DFT results

HfZrPd in P4/mmm, tetragonal
functional: r2SCAN
unscreened Drude plasma frequency ħω_p: 4.38 eV
minimum unscreened ħω_p over polarizations: 3.82 eV
energy of the lowest-lying plasmon: 12.60 eV
−ε_1/ε_2 at 633 nm: 0.06
solar absorptivity of the opaque material: 40 %
visible light transmittance of a 10 nm film: 18 %